Computed values

Q: What does LAK on r2SCAN geometries give for an In atom (bonded to 5 O; to 4 O without the defect; 2.57 Å from the defect) at interstitial H (charge +1; as a hydroxyl; nearest metals Zn at 2.2 Å, Zn at 2.4 Å, In at 2.6 Å, Zn at 2.6 Å and Ga at 2.9 Å) in amorphous In-Ga-Zn oxide (In:Ga:Zn = 1:3:2) (remark: such values missed their lab check, which had only other elements; a learned potential made the glass)?
A: The quadrupole coupling C_Q of ¹¹⁵In is -221 MHz.